{"formula": "InGa2Al2As5", "sg": "I-4m2", "case": "(100) surface, 4.1 Å film", "xc": "PBEsol", "computed minimum vertical band gap [eV]": 1.341}
{"formula": "monoclinic Ga2O3", "case": "(100) slab, 6.1 Å thick film", "xc": "PBE", "E_vac − E_VBM [eV]": 7.05}
{"formula": "L12 Fe3Ga", "case": "Zn_Ga, 25% Zn doping", "xc": "PBEsol", "unit cell dimension a [Å]": 3.594, "⟨d⟩ from the doped site to its 12 NNs [Å]": 2.538, "volume change per atom [%]": -0.397}
{"formula": "SnSi7C8", "sg": "Cm, monoclinic", "case": "neutral Va_C (site 5 of 8), 32-atom supercell, referenced to the pure elements", "xc": "r2SCAN", "ΔEf [eV]": 4.84}
{"formula": "Hf4ZrCN4", "sg": "Imm2, orthorhombic", "xc": "PBEsol", "electronic DOS in a window of about ±0.4 eV centered on the Fermi energy [states/eV per atom]": 0.276, "energy of mixing ΔE_mix (reference states: Hf4ZrN5 and Hf4ZrC5, both in space group Immm) [meV per atom]": -24.84}
{"formula": "2H-TaS2", "sg": "P63/mmc", "case": "sheet, 1 layer", "xc": "PBE+D3(BJ)", "cleavage energy Ecl [J m-2]": 0.56}
{"formula": "FeRu", "sg": "Fd-3m, cubic", "case": "(001) slab, 3.7 Å thick film", "xc": "PBEsol", "remark": "not the ground state", "magnetic moment per atom [μB per atom]": 1.40}
{"formula": "In2Ga3AlSb6", "sg": "P3m1", "xc": "HSE06", "computed highest occupied to lowest unoccupied eigenvalue gap [eV]": 0.109}
{"formula": "ZnTe", "sg": "F-43m, cubic", "case": "(110) slab, 6.6 Å thick film", "xc": "PBE", "computed minimum vertical band gap [eV]": 1.782, "lab value": "bulk ZnTe (cubic, F-43m): band gap = 2.25 eV (300 K)"}
{"formula": "SrIn2P2", "sg": "P6_3/mmc, hexagonal", "case": "(11-20) slab, 8.3 Å thick film", "xc": "rev-vdW-DF2", "E_vac − E_VBM [eV]": 3.84}
{"formula": "NiAl5", "sg": "Cmmm, orthorhombic", "xc": "PBE", "unit cell dimension a [Å]": 3.892, "lattice parameter b [Å]": 11.81, "cell parameter along the c axis [Å]": 3.913}
{"formula": "Hf3Ti3O", "sg": "Cm, monoclinic", "xc": "PBEsol", "remark": "doubtful: it includes the strain energy of another functional's geometry", "formation energy from the elements [eV per atom]": -0.80}